Computed values

Mn4P6ON12 (space group I-43m, no. 217), evaluated at temperature T = 300 K by DFT-r2SCAN → lattice thermal conductivity κ_L 29 W/(m K), k_L (no isotope scattering) 31 W/(m K), κ_lat (grain size 100 nm) 8.9 W/(m K), lattice thermal diffusivity 14 mm²/s, volumetric heat capacity at constant volume 2.12 MJ/(m³ K), heat-capacity-weighted phonon–phonon linewidth in per cent of frequency 0.88
IrNiTeO6 (space group P-31c, no. 163), evaluated at temperature T = 600 K by r2SCAN+U → lattice thermal conductivity κ_L 4.4 W/(m K), k_L (no isotope scattering) 4.5 W/(m K), κ_lat (grain size 100 nm) 3.3 W/(m K), lattice thermal diffusivity 1.3 mm²/s, volumetric heat capacity at constant volume 3.44 MJ/(m³ K), heat-capacity-weighted phonon–phonon linewidth in per cent of frequency 3.1
CaSnB2S6 (space group R-3), at 600 K by DFT-r2SCAN → a-axis lattice thermal conductivity 1.4 W/(m K), lattice thermal conductivity κ_l in the b direction 1.4 W/(m K), κ_lat (c axis) 1.0 W/(m K)
ErSeO3F (space group P21/c, no. 14), evaluated at temperature T = 300 K by DFT-r2SCAN → lattice thermal conductivity κ_L 2.9 W/(m K), k_L (no isotope scattering) 2.9 W/(m K), κ_lat (grain size 100 nm) 2.2 W/(m K), lattice thermal diffusivity 1.2 mm²/s, volumetric heat capacity at constant volume 2.49 MJ/(m³ K), heat-capacity-weighted phonon–phonon linewidth in per cent of frequency 2.2
RbTlO2 (space group R-3m), at 300 K by DFT-r2SCAN → lattice thermal conductivity κ_L 4.1 W/(m K), k_L (no isotope scattering) 4.1 W/(m K), κ_lat (grain size 100 nm) 3.3 W/(m K), lattice thermal diffusivity 1.8 mm²/s, volumetric heat capacity at constant volume 2.21 MJ/(m³ K), heat-capacity-weighted phonon–phonon linewidth in per cent of frequency 4.5
VCr2AlO6 (space group R3, no. 146), evaluated at temperature T = 300 K by r2SCAN+U → lattice thermal conductivity κ_L 26 W/(m K), k_L (no isotope scattering) 26 W/(m K), κ_lat (grain size 100 nm) 14 W/(m K), lattice thermal diffusivity 8.5 mm²/s, volumetric heat capacity at constant volume 3.05 MJ/(m³ K), heat-capacity-weighted phonon–phonon linewidth in per cent of frequency 0.74
Fe2Ge3O8 (space group C2/m), at 600 K by r2SCAN+U → a-axis lattice thermal conductivity 5.7 W/(m K), lattice thermal conductivity κ_l in the b direction 6.4 W/(m K), κ_lat (c axis) 8.1 W/(m K)
AgPtTeO6 (space group C2/c), at 600 K by DFT-r2SCAN → a-axis lattice thermal conductivity 5.8 W/(m K), lattice thermal conductivity κ_l in the b direction 5.3 W/(m K), κ_lat (c axis) 1.7 W/(m K)
huntite-type erbium aluminium borate, evaluated at temperature T = 600 K by DFT-r2SCAN → lattice thermal conductivity κ_L 5.2 W/(m K), k_L (no isotope scattering) 5.2 W/(m K), κ_lat (grain size 100 nm) 4.6 W/(m K), lattice thermal diffusivity 1.3 mm²/s, volumetric heat capacity at constant volume 3.84 MJ/(m³ K), heat-capacity-weighted phonon–phonon linewidth in per cent of frequency 2.4
Hg2P3Cl (space group C2/c), at 600 K by DFT-r2SCAN → lattice thermal conductivity κ_L 0.73 W/(m K), k_L (no isotope scattering) 0.73 W/(m K), κ_lat (grain size 100 nm) 0.64 W/(m K), lattice thermal diffusivity 0.40 mm²/s, volumetric heat capacity at constant volume 1.81 MJ/(m³ K), heat-capacity-weighted phonon–phonon linewidth in per cent of frequency 7.1
ordered Mg0.25Zn0.75Se (space group P-43m, no. 215), evaluated at temperature T = 600 K by DFT-r2SCAN → lattice thermal conductivity κ_L 5.7 W/(m K), k_L (no isotope scattering) 5.8 W/(m K), κ_lat (grain size 100 nm) 3.5 W/(m K), lattice thermal diffusivity 3.3 mm²/s, volumetric heat capacity at constant volume 1.73 MJ/(m³ K), heat-capacity-weighted phonon–phonon linewidth in per cent of frequency 2.4
YScO2Se (space group P21/m), at 600 K by DFT-r2SCAN → a-axis lattice thermal conductivity 2.5 W/(m K), lattice thermal conductivity κ_l in the b direction 5.1 W/(m K), κ_lat (c axis) 3.7 W/(m K)
Fe2O5P (space group C2/c, no. 15), evaluated at temperature T = 600 K by r2SCAN+U → a-axis lattice thermal conductivity 2.8 W/(m K), lattice thermal conductivity κ_l in the b direction 2.7 W/(m K), κ_lat (c axis) 2.2 W/(m K)
SnRhTe (space group P21/c, no. 14), evaluated at temperature T = 600 K by DFT-r2SCAN → a-axis lattice thermal conductivity 5.3 W/(m K), lattice thermal conductivity κ_l in the b direction 5.9 W/(m K), κ_lat (c axis) 5.5 W/(m K)
WNi2Se4 (space group I-42m, no. 121), evaluated at temperature T = 300 K by r2SCAN+rVV10 → a-axis lattice thermal conductivity 5.0 W/(m K), lattice thermal conductivity κ_l in the b direction 5.0 W/(m K), κ_lat (c axis) 1.0 W/(m K)
GaTaO4 (space group C2/m), at 300 K by DFT-r2SCAN → lattice thermal conductivity κ_L 9.0 W/(m K), k_L (no isotope scattering) 9.0 W/(m K), κ_lat (grain size 100 nm) 4.9 W/(m K), lattice thermal diffusivity 3.6 mm²/s, volumetric heat capacity at constant volume 2.48 MJ/(m³ K), heat-capacity-weighted phonon–phonon linewidth in per cent of frequency 2.3